Computed values

[PBE+D3(BJ)] La2AlGaO6 (R-3, no. 148) (remark: doubtful: it includes the strain energy of another functional's geometry): energy of mixing from LaGaO3 and LaAlO3 in the R-3c structure = 4.325 meV/atom